Formula  Case  Theory  Remark  Heaped or upright form energy, taken relative to the flat-lying form [eV]
a 2-atom Pd cluster on β-Si3N4(10-10) with 4.5 NH2 and 4.5 NH per nm²  unreacted with the surface  rev-vdW-DF2  the same calculation in r2SCAN+rVV10 missed its lab check  0.34